First-principles data

Calculations on Al3Pt2Ba (Cmcm, No. 63) with r2SCAN meta-GGA yield an incompressibility of 106 GPa.
Calculations on PdSi3As2 (P1) with r2SCAN meta-GGA yield an incompressibility of 102 GPa.
Calculations on C10H8CuN2O6V2 (P-1, No. 2) with r²SCAN+rVV10 yield an incompressibility of 26 GPa.
With r2SCAN meta-GGA, we obtain for Y2O2Te (Fddd) an incompressibility of 109 GPa.
With r²SCAN+U+rVV10, we obtain for FeOF3 (P-1, No. 2) an incompressibility of 29 GPa.
With r2SCAN meta-GGA, we obtain for In4Pd5Hf (P4/mmm, No. 123) an incompressibility of 132 GPa.
Calculations on Ga4PtMg (Cmcm, No. 63) with r2SCAN meta-GGA yield an incompressibility of 86 GPa.
Calculations on PtRh2Zr (P4/mmm, No. 123) with r2SCAN meta-GGA yield an incompressibility of 237 GPa.
Calculations on AlRuCoMn (F-43m, No. 216) with r2SCAN meta-GGA yield an incompressibility of 181 GPa.
Calculations on Pd2Y3Ge4 (C2/m, No. 12) with r2SCAN meta-GGA yield an incompressibility of 103 GPa.
With r2SCAN meta-GGA, we obtain for Mg2HfTiRh4 (P4/mmm) an incompressibility of 175 GPa.
With r²SCAN+rVV10, we obtain for Sr2SnSbP (P21/m) an incompressibility of 36 GPa.
With r2SCAN meta-GGA, we obtain for Os2ThGe2 (I4/mmm, No. 139) an incompressibility of 178 GPa.
With r²SCAN+rVV10, we obtain for Zr2Te (C2/m, No. 12) an incompressibility of 74 GPa.
Calculations on La2MnIr4Ga3 (P-4m2) with r2SCAN meta-GGA yield an incompressibility of 140 GPa.
With r2SCAN meta-GGA, we obtain for Ir2CeP2 (P4/nmm, No. 129) an incompressibility of 189 GPa.